{"formula": "CsRbK2Pd2P4(013) surface", "sg": "Amm2", "xc": "r2SCAN+rVV10", "remark": "may be polar", "E_surf [J/m^2]": 0.55}